First-principles data

| crystal | case | functional | remark | result |
|---|---|---|---|---|
| protolytic elimination of CH₃CHCH₂ from Mo(CH₂CHCH₂)₄ + HCl to form Mo(CH₂CHCH₂)₃Cl in the gas phase | - | r²SCAN-D4//ωB97X-D3(BJ) | the same calculation in ωB97M-V missed its lab check on activation energies | transition-state enthalpy at 298 K (relative to the separated reactants, singlet path, step 2 of 2) 54.6 kJ/mol |
| gas-phase ligand exchange TiH(N(CH3)2)2Cl + SiH4 → TiH2(N(CH3)2)2 + SiH3Cl | - | PW6B95-D3(BJ)//ωB97X-D3(BJ) | not checked against measurements; a lower saddle may exist; one step's saddle wasn't found in DFT | transition-state enthalpy at 298 K (relative to the separated reactants, singlet path, step 1 of 2) 109.4 kJ/mol |
| the gas-phase ligand exchange Rh(CH2CHCH2)3 + Al(N(CH3)2)3 → Rh(CH2CHCH2)2(N(CH3)2) + Al(CH2CHCH2)(N(CH3)2)2 | - | ωB97M-V//ωB97X-D3(BJ) | not checked against measurements | transition-state enthalpy at 298 K (relative to the separated reactants, singlet path, step 1 of 2) 57.4 kJ/mol |
| gas-phase reaction Ru(C2H5)Cp(CO)2 + Si(O)(OSiH3)2 → Ru(OSi(OSiH3)2(CH2CH3))Cp(CO)2 | second reactant: a molecular model of a silanone, which is an Si=O; surface modeled: silica | PBE0-D3(BJ)//ωB97X-D3(BJ) | not checked against measurements | transition-state enthalpy at 298 K (relative to the separated reactants, singlet path, step 1 of 2) -4.7 kJ/mol |
| gas-phase formation of WO₂BrCl and BBr₂Cl from WO₂Cl₂ and BBr₃ via ligand exchange | - | ωB97M-V//ωB97X-D3(BJ) | not checked against measurements | transition-state enthalpy at 298 K (relative to the separated reactants, singlet path, step 2 of 2) 21.1 kJ/mol |
| the gas-phase ligand exchange RhCl3 + SiH2Cl2 → RhHCl2 + SiHCl3 | - | r²SCAN-D4//ωB97X-D3(BJ) | not checked against measurements; DFT didn't confirm the whole path; a ground state's spin is unsure; part of the path wasn't followed, so the barrier may be higher | transition-state enthalpy at 298 K (relative to the separated reactants, triplet path) -59.0 kJ/mol |
| bimolecular gas-phase addition step BCl₃ + MoOCl₃ → Mo(BCl₂O)Cl₄ | - | PBE0-D3(BJ)//ωB97X-D3(BJ) | not checked against measurements | transition-state enthalpy at 298 K (relative to the separated reactants, doublet path, step 1 of 2) -3.1 kJ/mol |
| the gas-phase ligand exchange Ti(CH3)CpCl2 + Al(CH3)3 → Ti(CH3)2CpCl + Al(CH3)2Cl | - | ωB97M-V//ωB97X-D3(BJ) | not checked against measurements | transition-state enthalpy at 298 K (relative to the separated reactants, singlet path, step 1 of 2) -26.5 kJ/mol |
| gas-phase formation of WO(CH₃)Cl₃ and In(CH₃)₂Cl from WOCl₄ and In(CH₃)₃ via ligand exchange | - | PW6B95-D3(BJ)//ωB97X-D3(BJ) | not checked against measurements | transition-state enthalpy at 298 K (relative to the separated reactants, singlet path, step 1 of 2) -22.1 kJ/mol |
| gas-phase protolysis Ni(Me-amd)2 + HI → Ni(Me-amd)I + HMe-amd | HMe-amd: N,N'-dimethylacetamidine, Me-amd: N,N'-dimethylacetamidinate | ωB97M-V//ωB97X-D3(BJ) | this method missed its lab check on activation energies; spin-contaminated | transition-state enthalpy at 298 K (relative to the separated reactants, singlet path, step 2 of 2) -89.1 kJ/mol |